Computed values

Si(100)-(2×1), with one H on each dimer atom, after adding 5.1 HF per nm², one impact of a neutral 25 eV Ar atom, incident normal to the surface, aimed at a point 0.1 Å from the highest Si atom, on a line 1.17 Å from H 1.0 Å above the top and 1.29 Å from H 0.5 Å above the top, slab at 0 K, depths below the host's highest atom, with negative values above it by r2SCAN molecular dynamics (remark: one trajectory, not a mean) → depth of the projectile (at 60.7 fs) -0.79 Å, depth of the projectile (at 100.8 fs) -0.61 Å, depth of the projectile (at 181.4 fs) -0.36 Å, depth of the projectile (at 262.3 fs) -0.71 Å, depth of the projectile (at 302.6 fs) -1.10 Å, depth of the projectile (at 384 fs) -2.08 Å
polar o-ZrO$_2$ co-doped with cation-site Y (3.12%) and anion-site H (1.56%), cell and ions relaxed to zero stress, single Zr$_{31}$YO$_{63}$H SQS cell, single-domain state, 1 along the long axis, 3 along P measured from the fluorite phase by r2SCAN+rVV10 → clamped-ion piezoelectric constant e33 0.64 C/m², internal-strain part of the piezoelectric constant e33 -2.25 C/m², clamped-ion elastic constant C33 417 GPa
cyclo[CH2CH2CH2CH2CH] adsorbed on Ir(100) by r2SCAN+rVV10//rev-vdW-DF2 (remark: the same calculation in rev-vdW-DF2 missed its lab check) → formation energy (against CH4(g) and H2(g)) 3.28 eV
α-Al$_2$O$_3$ (R-3c, No. 167), As-for-O substitution, spin-polarized, total moment 0 μB at charge state +5 and 1 μB at charge state +4 by HISS (remark: it has rearranged away from the named sites; an unsure charge correction; such values missed their lab check) → relaxation energy (charge +5, from the geometry of charge +4) 1.32 eV, Huang Rhys factor (charge +5, from the geometry of charge +4) 20, effective phonon energy (charge +5, along the +5/+4 configuration coordinate) 56 meV, relaxation energy (charge +4, from the geometry of charge +5) 1.35 eV, Huang Rhys factor (charge +4, from the geometry of charge +5) 20, effective phonon energy (charge +4, along the +5/+4 configuration coordinate) 58 meV
reaction Al(CH3CH(CH2)CH3)3* → Al(CH3CH(CH2)CH3)2* + CH3CH(CH2)CH3* on Al/Sc-terminated Al3Sc(111) precovered with 2.0 acac per nm², 2.03 nm² cell, acac: acetylacetonate by r2SCAN+rVV10//rev-vdW-DF2 (remark: the same calculation in rev-vdW-DF2 missed its lab check on clean surfaces' barriers; the layer rearranges into a higher form than its reference, and a lower one may exist) → activation barrier from the adsorbed reactant 0.42 eV, energy of the transition state relative to the gas-phase reactant -0.51 eV
single-layer WS$_2$ nanosheet, one impact of a neutral 25 eV Ar atom, along the surface normal, projectile path 1.08 Å from S at the top and 1.12 Å from W 1.6 Å down from the top, 0 K slab, depths from the highest atom of the host, negative above it by r2SCAN molecular dynamics (remark: one trajectory, not a mean) → distance from the projectile to its nearest atom (at 67.4 fs) 2.35 Å, distance from the projectile to its nearest atom (at 85.5 fs) 2.37 Å, distance from the projectile to its nearest atom (at 100.3 fs) 2.55 Å, distance from the projectile to its nearest atom (at 127 fs) 3.28 Å, distance from the projectile to its nearest atom (at 140 fs) 3.75 Å
gas-phase oxidative addition of CH$_3$OH to Rh(CH$_2$CHCH$_2$)(CO)$_2$ to form RhH(CH$_2$CHCH$_2$)(CH$_3$O)(CO)$_2$ by ωB97X-D3(BJ) (remark: the path may end in a higher isomer of the product) → O-H distance (broken bond, in the product) 3.66 Å, O-H Mayer bond order (broken bond, in the product) 0.06, Rh-O distance (new bond in the product) 2.09 Å, Rh-O Mayer bond order (new bond in the product) 0.66, Rh-H distance (new bond in the product) 1.57 Å, Rh-H Mayer bond order (new bond in the product) 0.82
*CH$_2$CHCH$_2$ → *CH$_2$CCH$_2$ + *H over Pt(111) by RPBE//rev-vdW-DF2 → activation barrier from the adsorbed reactant 0.89 eV
amorphous In-Ga oxide (In:Ga = 2:1), Ga atom (bonded to 5 O; 3.52 Å from the defect) at an O vacancy (charge 0; the missing O was bonded to 2 In and 2 Ga; nearest metals Ga at 1.6 Å, In at 2.1 Å, Ga at 2.2 Å, In at 2.4 Å and Ga at 3.4 Å) by r2SCAN (remark: not checked against measurements; a learned potential made the glass; the structure isn't a minimum in HSE06; with the core hole its sign may differ) → initial-state Ga 1s binding-energy shift (relative to its element's mean in the defect-free film) -0.44 eV, initial-state Ga 1s binding-energy shift (relative to the same atom without the defect) -0.01 eV
wurtzite GaN, Be-Cd pair (Be$_\text{Ga}$–Cd$_\text{Ga}$), minimum-energy configuration at every charge state by HSE06 (remark: the pair may not be bound; not checked against measurements) → transition level above valence band (-1/-2) 1.23 eV, pressure coefficient of the transition level's height above the valence band (-1/-2) 4 meV/GPa, pressure coefficient of the transition level's depth below the conduction band (-1/-2) 34 meV/GPa
wurtzite AlN (P6$_3$mc, No. 186), O-O pair (O$_\text{N}$–O$_\text{N}$), defect charge -2, C1 point symmetry by RPBE at r2SCAN's lattice → bond length O-Al (the shortest at the defect) 1.739 Å, mean distance from O to 2 Al neighbours (for the defect's O with the longer distance to its nearest Al) 1.773 Å
Ru(0001) (clean surface), Cl atom (bonded to Ta) of intact adsorbed TaCl5, adsorbed at an areal density of 0.99/nm² by RPBE ΔSCF on r2SCAN+rVV10 geometries (remark: not checked against measurements; a charge-transfer final state, so the main line may lie higher) → core-level Cl 2p3/2 binding-energy shift (relative to Cl bonded to Ta in gaseous TaCl5, a mean over 5 such atoms, after adding the adsorbate-free surface's work function) -3.17 eV
amorphous In-Ga-Zn oxide (In:Ga:Zn = 1:4:1), O atom (neighbours Ga at 1.84 Å (which has 4 O), Ga at 1.86 Å (4 O), Ga at 2.05 Å (5 O), In at 2.50 Å (7 O)), defect-free, quenched sample 5 by r2SCAN (remark: not checked against measurements; a learned potential made the glass) → initial-state O 1s binding-energy shift (relative to its element's mean in the defect-free film) 0.50 eV
atomic H adsorbed on Al-terminated Al3Ta(110) precovered with 17.2 H per nm², 1.4 nm² cell by rev-vdW-DF2 (remark: this method missed its lab check on clean surfaces; the surface itself rearranges; the search may have missed a lower arrangement of the layer; may include a further rebuilding of the surface) → formation energy (against H2(g)) -0.20 eV, change in adsorption energy from the clean surface (positive if weaker) -0.26 eV
CH$_3$CH$_2$CH$_3$ adsorbed on the ZrAl$_3$(110) surface, D0₂₃ structure, Al-terminated by rev-vdW-DF2 → C-C bond length within the adsorbate 1.53 Å
GaSb (F-43m), Cu on Ga's site at the Sb core of the 90° Shockley partial, Burgers vector 1/6⟨112⟩, line along ⟨110⟩, glide plane (111), core structure: glide set, with the double-period reconstruction, one defect per 17.3 Å of line by r2SCAN (remark: this method missed its lab check in Si; includes the potential of a charged line, which depends on the cell) → binding energy to the dislocation (positive if they attract, charge -2) 0.82 eV
3C-SiC (F-43m, No. 216), Ti-for-C substitution, q = +1, S = 1/2, Ti displaced into an interstitial-vacancy-like configuration by HSE06 (partly with r2SCAN force constants) + T-matrix (remark: not checked against measurements; the defect's scattering is probably a little low; a charged defect's resonance can depend on the cell's size; leaves out scattering by the defect's spin or reorientation; from a small supercell, whose images affect the defect strongly) → lowest resonant phonon-scattering frequency (sharp or broad, from the scattering phase shifts) 4.8 THz
pristine GaP(110), reaction SbH3(g) → SbH2* + H* (dissociative adsorption; SbH2 goes to the Ga atom and H to the P atom) at two bonded surface atoms (bare Ga and bare P), lateral cell size 1.25 nm² by r2SCAN+rVV10 → change in the cell's outward dipole (at the transition state, from the surface before the step) 0.22 e Å, change in the cell's outward dipole (with the products adsorbed, from the surface before the step) 0.01 e Å
MFM capacitor at V = 0 (film: Pca21 Hf$_{0.5}$Zr$_{0.5}$O$_2$ (001), both electrodes: TiN (111) with Ti termination), 8 cation planes thick, ordered alloy, rock-salt TiN strained to fit the film, single domain, polarization counted from cubic fluorite, with Si in place of all the outermost cations at its top interface, at the bottom electrode by PBEsol with a finer k-mesh on r2SCAN+rVV10 geometries (remark: the same calculation in r2SCAN+rVV10 missed its lab check; an interface reacted; includes any change in the interface's bonding) → change in the electron barrier on polarization switching (pointing away from the electrode minus toward it) 0.46 eV
third transition state in the aqueous cleavage of the Sn-O bond of SnF3-OSi(OH)3 (a cluster model of a silicate of Sn) by HF, 3 further explicit waters, etchant at 1 mol/L, a path on which the metal first binds the new group; at this point: Sn-O breaks by B3LYP-D4/C-PCM → Sn-O distance (bond to the leaving group) 2.791 Å, magnitude of the imaginary frequency 58 cm-1
NH$_3$-facilitated water attack on cluster-modeled SiO$_2$ (Si(OSiH$_3$)$_3$-OH) with Si-O bond rupture in an aqueous medium, 3 additional explicit H₂O, etchant at 1 mol L⁻¹, associative reaction path by ωB97M-V/C-PCM//B3LYP-D4 (remark: this method missed its lab check; in ωB97M-V/SMD it lies below a neighboring minimum, so is no barrier from that side) → Gibbs energy of the second transition state relative to the separated reactants (H transfer, 25 °C) 48.9 kJ/mol
1T-TiS$_2$ monolayer, free-standing, with adjacent upper-face and lower-face S vacancies at minimum separation and one V atom by r2SCAN+rVV10 (remark: not checked against measurements; the empty opening is metastable; assumes that the spin changes freely) → barrier to pass through the sheet from where it lands 1.15 eV
HfO$_2$ (Pca2$_1$, No. 29), Si-O pair (Si$_\text{Hf}$–O$_\text{i}$), charge +1, spin 1/2, about C1 symmetry, nucleus: Si with 6 O at 1.72 to 1.89 Å, part of the defect, 1.81 Å from the atom with the most spin by HSE06 (remark: the electron may be partly the host's own; the isotropic part lacks core polarization) → principal ²⁹Si hyperfine value (smallest in size) 14.3 MHz, principal ²⁹Si hyperfine value (middle in size) 16.5 MHz, principal ²⁹Si hyperfine value (largest in size) 17.0 MHz
β-Si$_3$N$_4$ (P6$_3$/m, No. 176), Fe in an interstitial position, minimum-energy configuration at every charge state by r2SCAN (remark: not checked against measurements) → relaxation volume (charge 0) 1.5 Å³
vitreous GeSe, reaction Ge-Se + H2 → Ge-H + H-Se of one molecule with one Ge-Se bond, for one 2.53 Å bond between the attacked Ge (bound to 2 Se, 1 Ge) and the leaving Se (bound to 2 Ge, bond angle 99°), selected for a low-energy transition state by r2SCAN+rVV10 (remark: barely checked against measurements; a learned potential made the glass; probably about 0.2 eV too low, to judge by coupled cluster on molecules; the highest of 2 saddles; a higher saddle may lie on the way) → transition-state energy (relative to the free gas and the empty glass) 0.85 eV, activation barrier (from the molecule's lowest state beside the bond) 0.83 eV
polar o-Hf$_{0.5}$Zr$_{0.5}$O$_2$ co-doped with cation-site Al (3.12%) and anion-site H (1.56%), cell relaxed to zero stress, single Zr$_{16}$Hf$_{15}$AlO$_{63}$H SQS, all units switched together through Pbcm, oxygen penetrating the cation planes by PBEsol (remark: the same calculation in r2SCAN+rVV10 missed its lab check; real films switch at far lower fields) → intrinsic coercive field from the path's steepest slope (forward) 16.3 MV/cm, intrinsic coercive field from the path's steepest slope (backward) 13.3 MV/cm
a bilayer of PtSSe (Se-Pt-S from the bottom) on PtSe2 in AbC AbC stacking, sites lettered from the bottom, anions in capitals, strained to a common lattice by rev-vdW-DF2 with spin-orbit coupling (remark: not checked against measurements) → computed band gap 0.45 eV
Ge(110) with adsorbed H covering the rest of the surface, band of the Ge-H stretch of GeH bonded to three Ge (3 modes per cell) at the reacting site after the step BH3(g) → BH2* + H* (at two bonded surface atoms (bare Ge and bare Ge)), A$_{cell}$ = 1.4 nm² by rev-vdW-DF2 (remark: the product may have lower forms) → harmonic wavenumber (intensity-weighted mean) 1973 cm-1
H interstitial in amorphous In-Ta-O (In:Ta = 5:1) by HISS (remark: a learned potential made the glass; not checked against measurements; in r2SCAN it would probably ionise first at most sites) → standard deviation over sites of the lowest single-hop barrier (charge -1, H moves among the metals) 0.27 eV
amorphous In-Ga-Zn oxide (In:Ga:Zn = 2:3:1), O atom (bonded to 2 In, 1 Ga and 1 Zn; 3.82 Å from the defect) at interstitial H (charge -1; as a hydroxyl; nearest metals Ga at 2.3 Å, Ga at 2.4 Å, In at 2.7 Å, In at 2.8 Å and In at 3.0 Å) by HSE06 on r2SCAN geometries (remark: such values missed their lab check; a learned potential made the glass; metals trap two of the electrons, and in HSE06 such forms are almost never as stable as charge +1; includes a lasting rearrangement of the glass) → quadrupole coupling C_Q of ¹⁷O -3.99 MHz
V_O–H complex, with one H inside the vacancy, in a-InGaSnZnO (In:Ga:Sn:Zn = 2:1:1:2) by r2SCAN (remark: a learned potential made the glass; not checked against measurements) → standard deviation over sites of the reaction energy per H of filling the vacancy from H2 gas (charge 0 when empty and +1 when filled, Fermi level at the conduction band minimum) 0.30 eV, standard deviation over sites of the reaction energy per H of filling the vacancy from H2 gas (charge +2 when empty and +1 when filled, Fermi level at the conduction band minimum) 0.51 eV
amorphous-phase Ga$_2$O$_3$, Ga atom (neighbours O at 1.89, 1.92, 2.09 and 2.09 Å; nearest metal Ga at 3.05 Å; 1.76 Å from the defect) with the most spin in its sphere at an O vacancy with one H 2.5 Å away (charge 0; as H on metal; the missing O was bonded to 3 Ga; the metals nearest to the vacant site are Ga at 1.8 Å, Ga at 1.8 Å, Ga at 2.5 Å, Ga at 3.1 Å and Ga at 3.4 Å) by r2SCAN (remark: a learned potential made the glass; this form is never the stable one in HSE06) → net s spin on the atom (in its PAW sphere) 0.137 electrons, net p spin on the atom (in its PAW sphere) 0.095 electrons, net d spin on the atom (in its PAW sphere) 0.005 electrons